First-principles data

With DFT-PBEsol, we obtain for Sr2GeO4 in Fddd (+1.6% uniaxial strain along [100], other dimensions held) a total energy per atom referenced to zero strain of 1.572 meV/atom and a uniaxial stress (tension positive) of 2.249 GPa. With rev-vdW-DF2, we obtain for trigonal TiSnPtS6 in P3m1 ((0001) plane strained biaxially by -1.6%) a total energy per atom referenced to zero strain of 5.805 meV/atom and an average in-plane stress (σxx + σyy)/2 (tensile > 0) of -2.860 GPa. Calculations on tetragonal MnFeZrGe2 in I-4m2 ((110) plane strained biaxially by +3%) with DFT-PBEsol (remark: doubtful) yield a total energy per atom referenced to zero strain of 23.38 meV/atom. With CHGNet 0.3.0 (machine-learned potential), we obtain for tetragonal ZrRu5Si4 in P4/mmm (sheared by +3.38% between the [001] and [100] axes) a total energy per atom referenced to zero strain of 1.082 meV/atom and a shearing stress of 0.843 GPa.